First-principles data

formula  space group  system  theory  remark  formation energy [eV]
Pt6AgIn  #123  neutral indium-site vacancy, 32 atoms per supercell, pure elements as reference  TM  doubtful: it includes the strain energy of another functional's geometry  3.2
PbSnSe2  P-1  neutral Pb-on-Sn antisite (site 1 of 2), 24-atom cell, from the pure elements  DFT (LDA)  -  -0.2
WZn6  #225  neutral zinc antisite on the tungsten site, supercell of 28 atoms, under zinc-rich conditions  DFT (LDA)  -  1.2
Na4BrI3  Pm-3m  neutral Br vacancy, 32-atom cell, from the pure elements  DFT-PBEsol  -  4.0